formula; symmetry; functional; result
ZnIn2; I4/mcm, No. 140; r2SCAN meta-GGA; "interband imaginary permittivity ε″ at 0.5 eV 212; interband imaginary permittivity ε″ at 0.75 eV 102; interband imaginary permittivity ε″ at 1 eV 72; interband imaginary permittivity ε″ at 1.25 eV 45; interband imaginary permittivity ε″ at 1.5 eV 37; interband imaginary permittivity ε″ at 2 eV 16"
Zr2NiAl3; P63/mmc, No. 194; r2SCAN meta-GGA; "interband imaginary permittivity ε″ at 3 eV 14; interband imaginary permittivity ε″ at 5 eV 9.8"
PrPtSb; P63mc, No. 186; r2SCAN meta-GGA; "interband imaginary permittivity ε″ at 0.5 eV 24; interband imaginary permittivity ε″ at 0.75 eV 6.6; interband imaginary permittivity ε″ at 1 eV 6.5; interband imaginary permittivity ε″ at 1.25 eV 43; interband imaginary permittivity ε″ at 1.5 eV 28; interband imaginary permittivity ε″ at 2 eV 18"
YScHf2P4; P2/m; r2SCAN meta-GGA; "interband imaginary permittivity ε″ at 0.5 eV 10; interband imaginary permittivity ε″ at 0.75 eV 8.0; interband imaginary permittivity ε″ at 1 eV 5.6; interband imaginary permittivity ε″ at 1.25 eV 5.2; interband imaginary permittivity ε″ at 1.5 eV 5.8; interband imaginary permittivity ε″ at 2 eV 7.0"
Sc5HfAs6; C2/m, No. 12; r2SCAN meta-GGA; "interband imaginary permittivity ε″ at 3 eV 12; interband imaginary permittivity ε″ at 5 eV 9.9"
L12 Ni3Ge; Pm-3m; r2SCAN meta-GGA; "interband imaginary permittivity ε″ at 3 eV 9.0; interband imaginary permittivity ε″ at 5 eV 7.7"
CoRhAs; F-43m, No. 216; r2SCAN meta-GGA; "interband imaginary permittivity ε″ at 0.5 eV 43; interband imaginary permittivity ε″ at 0.75 eV 22; interband imaginary permittivity ε″ at 1 eV 22; interband imaginary permittivity ε″ at 1.25 eV 27; interband imaginary permittivity ε″ at 1.5 eV 30; interband imaginary permittivity ε″ at 2 eV 23"
Ca5Rh12Ga7; R-3m, No. 166; r2SCAN meta-GGA; "interband imaginary permittivity ε″ at 3 eV 6.8; interband imaginary permittivity ε″ at 5 eV 5.8"